compound, symmetry, method, formation enthalpy [eV/atom]
Cd3Zn, Fm-3m, PET-OMAD-S (machine-learned potential), 0.10